Calculated properties

[r²SCAN+rVV10] hydroxylated (-111) face of monoclinic-phase HfO2 bearing 2.3 terminal and 2.3 bridging OH groups per square nanometer, C atom (in C9H23HfN3; bonded to 3 H and N; one of 3 alike) of the adsorbed product of the step O-Hf(NEtMe)3* + O → O-Hf(NEtMe)2(NMeCHMe)* + OH (earlier: Hf(NEtMe)4 binds at O-H and loses NEtMe as HNEtMe), θ = 0.76 nm⁻² (remark: the product may have lower forms): shortest C–H bond length = 1.09 Å, maximum C–H bond length = 1.10 Å, bonded C–N distance = 1.48 Å, height h above the top non-H atom of the adsorbate-free slab = 1.2 Å
[r²SCAN+rVV10] (OH + H)/Si(100)-(2×1) (one pair per dimer, all OH on one side of the row), C atom (in C16H41HfN4; bonded to 2 H, N and C; one of 8 alike) of reacted Hf(NEt2)4 (turned into C16H41HfN4 (with H from the slab, on O)), θ = 0.42 nm⁻² (remark: the surface is metastable, as it has a lower form; other products may be lower): shortest C–H bond length = 1.09 Å, maximum C–H bond length = 1.10 Å, bonded C–N distance = 1.47 Å, C–C bond length = 1.53 Å, height h above the top non-H atom of the adsorbate-free slab = 2.6 Å